First-principles data

With ωB97X-D3(BJ), we obtain for the gas-phase addition reaction of MoOCl4 with BCl3 giving Mo(BCl2O)Cl5 a q_Hirshfeld(Mo) in the product of 0.80 e and a q_Hirshfeld(B) in the product of 0.21 e.
Calculations on the homogeneous gas reaction MoO2Br2 + SiCl2 → MoO2(SiBrCl2)Br (bond insertion) with ωB97X-D3(BJ) (remark: a species has a lower, rearranged form) yield a q_Hirshfeld(Mo) in the product of 0.74 e and a q_Hirshfeld(Si) in the product of 0.18 e.
With ωB97X-D3(BJ), we obtain for the gas-phase oxidative addition MoCp(CO)(NO) + H2 → MoH2Cp(CO)(NO) (remark: a species has a lower, rearranged form; a species is a high-lying quintet, not what would really form) a q_Hirshfeld(Mo) in the product of 0.46 e.
Calculations on the gas-phase reaction MoO2Br2 + cyclo[NHSiH2NHSiH2] → MoO(cyclo[NSiH2NHSiH2])(OH)Br2 (second reactant: a molecular model of a silazane ring of two Si; surface modeled: silicon nitride) with ωB97X-D3(BJ) yield a q_Hirshfeld(Mo) in the product of 0.85 e.